DFT results

We ran HSE06 on r2SCAN geometries on Be_Ga substitutional defect at a 30° Shockley partial with Ga core in GaSb (#216) (Burgers vector 1/6⟨112⟩, line along ⟨110⟩, glide plane (111), core structure: glide set, with its core atoms paired along the line, one defect per 17.3 Å of line) (remark: not checked against measurements; an electronic state is unsure) and found that its most stable charge state (at the core, Fermi level at mid-gap) is -1 e and its most stable charge state (in the bulk, Fermi level at mid-gap) is -1 e.
When interstitial Cl at a vacancy Frank partial dislocation in Si (#227) (Burgers vector 1/3⟨111⟩, line along ⟨110⟩, fault plane (111), core structure: 5/7 ring, with every atom fourfold, one defect per 15.4 Å of line) is calculated with HSE06 on r2SCAN geometries (remark: not checked against measurements), the most stable charge state (at the core, Fermi level at mid-gap) is 1 e, the most stable charge state (in the bulk, Fermi level at mid-gap) is 1 e, the transition level above the bulk valence band (+1/-1, at the core) is 0.79 eV and the transition level above the bulk valence band (+1/0, in the bulk) is 1.10 eV.
When Si-site Ge impurity at the basal 90° Shockley partial dislocation with C core in SiC (#186) (4H polytype, Burgers vector 1/3⟨1-100⟩, line along ⟨11-20⟩, glide plane (0001), core structure: glide set, with the double-period reconstruction, one defect per 12.3 Å of line) is calculated with HSE06 on r2SCAN geometries (remark: not checked against measurements), the most stable charge state (at the core, Fermi level at mid-gap) is 0.00 e and the most stable charge state (in the bulk, Fermi level at mid-gap) is 0.00 e.
When an added Sr atom in a-La2O3 (E_F at midgap) is calculated with DFT (r2SCAN) (remark: not checked against measurements; a learned potential made the glass), the most stable charge state is 2 e.
When an extra Ag atom in amorphous InGaZnO4 (Fermi level at mid-gap) is calculated with PBEsol on r2SCAN geometries (remark: not checked against measurements; a learned potential made the glass), the most stable charge state is 1 e.
When Mg on Ga's site at the Ga core of the 30° Shockley partial in GaP (F-43m) (Burgers vector 1/6⟨112⟩, line along ⟨110⟩, glide plane (111), core structure: glide set, with its core atoms paired along the line, one defect per 15.4 Å of line) is calculated with HSE06 on r2SCAN geometries (remark: not checked against measurements), the most stable charge state (at the core, Fermi level at mid-gap) is -1 e and the most stable charge state (in the bulk, Fermi level at mid-gap) is -1 e.
When Fe_Al at the perfect basal screw dislocation in AlN (#186) (Burgers vector 1/3⟨11-20⟩, line along ⟨11-20⟩, core structure: shuffle set, in the middle of a six-membered ring, one defect per 12.4 Å of line) is calculated with HSE06 on r2SCAN geometries (remark: not checked against measurements), the most stable charge state (at the core, Fermi level at mid-gap) is -1 e, the most stable charge state (in the bulk, Fermi level at mid-gap) is 0.00 e, the transition level above the bulk valence band (+1/0, at the core) is 0.90 eV, the transition level above the bulk valence band (0/-1, at the core) is 2.64 eV, the transition level above the bulk valence band (-1/-2, at the core) is 5.19 eV and the transition level above the bulk valence band (+1/0, in the bulk) is 0.42 eV.
When an added Pt atom in a-Al2O3 (E_F at midgap) is calculated with r2SCAN+rVV10 on r2SCAN geometries (remark: not checked against measurements; a learned potential made the glass), the most stable charge state is 0.00 e.